Computed values

Q: What does RPBE give for CSi (space group P6_3mc) (6H polytype, in tension along [0001], other stresses relaxed) (remark: the same calculation in r2SCAN missed its lab check)?
A: The ideal tensile strength (first peak of the true stress) is 43.1 GPa.

Q: What does RPBE give for the Σ7 (321)[-111] symmetric tilt grain boundary in fcc Cu (pulled along its normal at 0 K with the lateral lattice held, 50-site bicrystal 4.4 Å across at its narrowest with boundaries 12 Å apart, 450 eV cutoff) (remark: not checked against measurements; usually a few % past an instability)?
A: The ideal tensile strength (the highest normal stress) is 12.2 GPa.